Calculated properties

GGA-PBEsol run on Lu2VAsO8 in No. 119 finished: heat of formation = -2.73 eV/atom
r2SCAN+rVV10 run on GeBiSbSe4 in No. 160 (remark: doubtful: it includes the strain energy of another functional's geometry) finished: heat of formation = -0.28 eV/atom
GGA-PBEsol run on Ge4Si3C in No. 8 finished: heat of formation = 0.27 eV/atom
LAK run on SiO2 in P6222 (remark: doubtful: it includes the strain energy of another functional's geometry) finished: heat of formation = -3.06 eV/atom [experiment: SiO2 (alpha quartz, P3121): formation enthalpy -910.94 kJ/mol]
PET-OMat-S (machine-learned potential) run on Hf4SeS3Te4, two-dimensional crystal finished: heat of formation = -1.17 eV/atom
MACE-MPA-0 (machine-learned potential) run on LuSc5Ta2O14 in No. 5 finished: heat of formation = -3.47 eV/atom
PBE+D3(BJ) run on TaWSe4 in No. 12, two-dimensional crystal, 1 layer thick finished: heat of formation = -0.54 eV/atom
GGA-PBEsol run on SiGe4C7 in No. 8 finished: heat of formation = 0.79 eV/atom
PW91 run on RbBSe3 in No. 14 (remark: doubtful: it includes the strain energy of another functional's geometry) finished: heat of formation = -0.56 eV/atom
SevenNet-0 (machine-learned potential) run on TiIrO4 in No. 65 finished: heat of formation = -1.86 eV/atom
r2SCAN+rVV10 run on HfZr3TiN5 in No. 44 (remark: doubtful: it includes the strain energy of another functional's geometry) finished: heat of formation = -2.04 eV/atom
GGA-PBEsol run on CuCrTiS4 in Imma finished: heat of formation = -0.95 eV/atom
LDA run on DyLaCdZn in No. 216 finished: heat of formation = -0.27 eV/atom
rVV10 run on W4SeTe7 in No. 6 finished: heat of formation = -0.02 eV/atom
GGA-PBE run on CoCu in No. 164 finished: heat of formation = 0.05 eV/atom
optB88-vdW run on GaAlN2 in P4/mmm (remark: doubtful: it includes the strain energy of another functional's geometry) finished: heat of formation = -0.78 eV/atom
PBE+D3(BJ) run on MoSSe in No. 164 finished: heat of formation = -0.83 eV/atom
GGA-PBEsol run on GaAlSe3 in No. 8 finished: heat of formation = -0.62 eV/atom
r²SCAN run on Zn2Ti3O8 in No. 166 finished: heat of formation = -2.77 eV/atom
GGA-PBEsol run on SnGe2SiO8 in Pm finished: heat of formation = -1.97 eV/atom
PET-OMat-S (machine-learned potential) run on AuCuSn2 in No. 164 finished: heat of formation = -0.13 eV/atom
MACE-MPA-0 (machine-learned potential) run on In2Al2AsSb3 in Amm2 finished: heat of formation = -0.17 eV/atom
GGA-PBEsol run on Cs2NaAlH6 in No. 225 finished: heat of formation = -0.29 eV/atom
r²SCAN run on boron nitride in No. 187, two-dimensional crystal, 1 layer thick (remark: doubtful: it includes the strain energy of another functional's geometry) finished: heat of formation = -1.40 eV/atom
LDA run on AsP in No. 36 (remark: doubtful: it includes the strain energy of another functional's geometry) finished: heat of formation = 0.07 eV/atom
LDA run on Cd2MgZn7Te10 in No. 6 (remark: doubtful: it includes the strain energy of another functional's geometry) finished: heat of formation = -0.43 eV/atom
PBE+D3(BJ) run on W4S3O5 in No. 8 finished: heat of formation = -1.49 eV/atom
LAK run on InBAsP in I212121 (remark: doubtful: it includes the strain energy of another functional's geometry) finished: heat of formation = 0.04 eV/atom
r²SCAN run on Nb4CN in No. 11 finished: heat of formation = -0.78 eV/atom
GGA-PBEsol run on Cs3RbBa4I12 in No. 6 finished: heat of formation = -1.91 eV/atom
GGA-PBEsol run on Al6Co2Ni in No. 162 finished: heat of formation = -0.24 eV/atom
LDA run on IrNiSi2 in No. 31 finished: heat of formation = -0.67 eV/atom